- carbon, freestanding sheet, two layers, parallel, C over C: rev-vdW-DF2 (remark: doubtful) work function 4.4 eV
- ferrous bromide, freestanding sheet, two layers, parallel, Br over Br: rev-vdW-DF2 work function 5.4 eV
- TaSSe, freestanding sheet, two layers, parallel, Se over Ta: PBE+D3(BJ) (remark: doubtful) work function 5.7 eV
- VSSe, sheet, two layers, parallel, Se over S: revPBE (remark: doubtful) work function 5.3 eV
- InPN2, sheet, two layers, turned 180°, N over a hollow: PBE+D3 (remark: doubtful) work function 4.1 eV
- tantalum(IV) sulfide, freestanding sheet, two layers, turned 180°, S over Ta: DFT (LDA) work function 6.3 eV
- chromium diselenide, freestanding sheet, two layers, turned 180°, Se over Cr: DFT (LDA) work function 5.8 eV
- CrPCl, freestanding sheet, two layers, turned 180°, P over Cr: vdW-DF-C09 (remark: doubtful) work function 6.3 eV